DFT results

We ran r2SCAN+rVV10 on Al(NMe2)3 adsorbed on bare TiN(100) (coverage 0.86 per nm², intact) and found that its shortest bond from adsorbate N to surface Ti is 2.28 Å, its shortest bond from adsorbate Al to surface N is 1.92 Å, its largest change in Al-N bond length on adsorption is 0.132 Å and its largest change in C-N bond length on adsorption is 0.021 Å.
We ran r2SCAN+rVV10 on SiH3(NEt2) adsorbed on bare anatase TiO2(101) (undissociated, 0.86 molecules/nm²) and found that its shortest bond from adsorbate N to surface Ti is 2.43 Å, its largest change in Si-N bond length on adsorption is 0.077 Å, its largest change in C-N bond length on adsorption is 0.049 Å and its largest change in Si-H bond length on adsorption is -0.014 Å.